TM gives GaPt2Sc (P63/mmc, #194) a density of states within about 0.2 eV of the Fermi level of 0.579 states/eV per atom.
PET-OMat-S (machine-learned potential) predicts that BaFe2SbAs (I4mm) has a bulk modulus of 53 GPa.
BLYP predicts that GaZn3Sc4 (R-3m, #166) has a calculated band gap of 0.00 eV.
GGA-PBEsol predicts that TlAgSe2 (R-3m, #166) (+1.2% isotropic strain within the (11-20) plane) has a lowest optical phonon at the zone centre (negative if imaginary) of 55.01 cm⁻¹.
r²SCAN predicts that magnesium boron nitride (P4/mmm, #123) (remark: doubtful) has a hole mass (harmonic mean over directions) of 1.037 m_e.
GGA-PBEsol gives Sn2MgPb2S5 (R-3m, #166) a density of states within about 0.2 eV of the Fermi level of 0.027 states/eV per atom, a shear modulus (Hill average) of 31.47 GPa, a Young's modulus (Hill average) of 80.91 GPa, an elastic constant C11 of 98.40 GPa, an elastic constant C12 of 39.23 GPa and an elastic constant C13 of 49.35 GPa.
HLE17 gives Ca2BaAs2 (P-3m1, #164) (in the BaCa2P2 lattice) a calculated smallest direct gap of 2.056 eV.
PET-MAD-S 1.6 (machine-learned potential) predicts that InLaF6 (Fm-3m, #225) has a lowest optical phonon at the zone centre (negative if imaginary) of -40.34 cm⁻¹.